{"formula": "AlIn3N6Sc2", "sg": "Fmmm, #69", "case": "+1.5% shear deformation between [010] and [001]", "xc": "SevenNet-l3i5 (machine-learned potential)", "total energy per atom referenced to zero strain [meV/atom]": 0.831, "shearing stress [GPa]": 1.490}